## YRhPdIn (space group F-43m), neutral missing Pd atom, relative to the pure elements, supercell of 32 atoms
r2SCAN results
formation energy: 0.86 eV

## Cd3ZnS4 (space group P3m1), Ga substituting for Zn (site 1 of 2), 1 in 6
LDA results
remark: doubtful: it includes the strain energy of another functional's geometry
substitution energy: 1.06 eV

## Pt7Cu (space group Fm-3m), Fe atom occupying a Cu lattice site, 1/4 substitution
MACE-MPA-0 (machine-learned potential) results
substitution energy: -0.42 eV

## LaPt4Zn (space group Cmmm), Mg atom occupying a Zn lattice site, 1/6 substitution
r2SCAN results
density of states within about 0.4 eV of the Fermi level: 0.393 states/eV per atom

## Fe2Co2Al7 (space group C2/m), (100) surface plane, slab thickness = 8.9 Å
r2SCAN results
magnetic moment: 0.60 μB/atom

## KRb3Ge2I8 (space group Amm2)
r2SCAN results
volume: 44.9 Å³/atom

## La3Al3Si (space group Imm2), (010) surface, 4.4 Å film
HSE12+SOC results
density of states within about 0.2 eV of the Fermi level: 0.503 states/eV per atom

## BeCdZn2S4 (space group Cm)
AM05 results
theoretical widest gap near the Fermi level: 1.938 eV
theoretical gap between filled and empty levels: 1.938 eV

## BaRhPt2Ga4 (space group R-3m), Pd substituting for Rh, 1 in 4
LDA results
density of states within about 0.4 eV of the Fermi level: 0.406 states/eV per atom

## Mg3SnSe4 (space group I-42m), (100) surface plane, slab thickness = 6.1 Å
HSE06 results
electron affinity: 3.96 eV

## Pd2AgGa (space group P4/mmm), (110) surface plane, slab thickness = 6.2 Å
HSE06 results
work function: 4.47 eV

## CsRbCdPb (space group Ama2)
PBEsol results
theoretical band gap: 0.31 eV

## Hf3ZrCN2 (space group R3m), Cl substituting for N (next to 6 Hf), 1 in 8
r2SCAN results
remark: doubtful
substitution energy: 3.63 eV

## Hf2TaNbGe2 (space group Immm), (001) surface, 22.0 Å film
r2SCAN results
density of states within about 0.2 eV of the Fermi level: 0.504 states/eV per atom

## NaScIn2Cl6 (space group R3), Br atom occupying a Cl lattice site (next to 1 Na and 1 Sc), 1/18 substitution
MACE-MPA-0 (machine-learned potential) results
substitution energy: 0.42 eV

## Cu2ZnIn2S5 (space group P1), Si substituting for In (site 1 of 2), 1 in 8
r2SCAN results
substitution energy: 1.52 eV